Calculated properties

compound	space group	case	functional	theoretical bandgap [eV]	lab value
YAg3Te3	No. 162	-	G0W0 with spin-orbit coupling	1.6	-
KBa3VAs4	No. 218	-	HSE06	1.3	-
KNaTa2O6	R3	-	DD-r²SCANH with spin-orbit coupling	4.4	-
ordered Sr0.25Ca0.75SbS2F	No. 1	-	DD-r²SCANH with spin-orbit coupling	1.5	-
NaGaTe2	No. 156	-	HSE06	0.0	-
HfZrO4	Pmma	-	G0W0 with spin-orbit coupling	6.4	-
SiNOF5	P1	-	r²SCAN+rVV10	3.1	-
LiNb2O4	No. 58	-	r2SCAN	0.0	-
Cs3TaNb2O6F6	Pc	-	an optimally tuned hybrid with spin-orbit coupling	5.0	-
MoTc2Si	P4/mmm	-	PBEsol	0.0	-
chalcopyrite BeSiAs2	-	-	r²SCANh	1.8	-
NaLaHg2Ti4O12	No. 44	no spin	r²SCANh	2.9	-
niobium(III) iodide	No. 59	-	r²SCAN+rVV10	0.4	-
lead metagermanate	No. 148	-	HSE06	3.9	PbGeO3 (phase not stated): optical gap = 3.94 eV (powder, nanostructure, flower-like microstructures of nanorods 100-300 nm wide, optical absorption edge)
Na3Ag2AuS3	No. 63	-	r²SCANh	2.6	-
ordered Hg0.5Zn0.5S	No. 122	-	G0W0 with spin-orbit coupling	1.8	-